First-principles data

InGaAs2, As PKA, CuAu-ordered zinc-blende lattice, recoiling atom coordinated by 2 Ga and 2 In, 144-atom supercell at 0 K, launched along [1 -0.47 -0.69] (56° from the nearest bonded neighbour), 1.2 Å impact parameter on the In atom 4.8 Å ahead, one trajectory, recoil energy 13.1 eV
functional: PBEsol on r2SCAN geometries
remark: not checked against measurements
max. PE over trajectory frames (perfect lattice taken as zero): 8.87 eV